Formula & Space group & Theory & Density of states effective mass for electrons [mₑ] & Effective density of states in the conduction band at room temperature [cm⁻³] & Energy separation to the next conduction band [eV] & Effective mass of holes [mₑ] & Valence-band density-of-states effective mass [mₑ] & Effective density of states in the valence band at room temperature [cm⁻³] \\
\hline
Ca2TiGeO6 & P4/mmm & DFT (r2SCAN) & 4.0 & 2e+20 & 0.00 & 1.8 & 4.2 & 2.2e+20 \\